{"formula": "TaTiZnSi", "sg": "Fmmm", "xc": "AM05", "remark": "doubtful: the cell and its end members may not have kept one structure", "mixing energy relative to Ti₂ZnSi and Ta₂ZnSi in the Pmmm structure [meV/atom]": -20.03}